Calculated properties

| compound | symmetry | method | remark | result |
|---|---|---|---|---|
| lithium chromium pyrophosphate (LiCrP2O7) | P2_1 | r2SCAN+U and HSE06 | signs depend on the cell's orientation | e14 component of the piezoelectric stress tensor 0.09 C m⁻²; e16 component of the piezoelectric stress tensor 0.11 C m⁻²; e21 component of the piezoelectric stress tensor 0.20 C m⁻²; e22 component of the piezoelectric stress tensor 0.23 C m⁻²; e23 component of the piezoelectric stress tensor 0.33 C m⁻²; e25 component of the piezoelectric stress tensor -0.01 C m⁻² |
| ordered Sn0.25Ge0.75Se | Pm | r2SCAN+rVV10 and r2SCAN | signs depend on the cell's orientation | e11 component of the piezoelectric stress tensor 0.34 C m⁻²; e12 component of the piezoelectric stress tensor 0.14 C m⁻²; e13 component of the piezoelectric stress tensor 0.00 C m⁻²; e15 component of the piezoelectric stress tensor 0.06 C m⁻²; e24 component of the piezoelectric stress tensor 0.03 C m⁻²; e26 component of the piezoelectric stress tensor 0.25 C m⁻² |
| Ag2B2Se3S | C2 | r²SCAN | signs depend on the cell's orientation | e34 component of the piezoelectric stress tensor 0.33 C m⁻²; e36 component of the piezoelectric stress tensor 0.30 C m⁻² |
| BeSiAsP | Cc | r²SCAN | signs depend on the cell's orientation | e31 component of the piezoelectric stress tensor 0.15 C m⁻²; e32 component of the piezoelectric stress tensor -0.15 C m⁻²; e33 component of the piezoelectric stress tensor 0.00 C m⁻²; e35 component of the piezoelectric stress tensor -0.01 C m⁻² |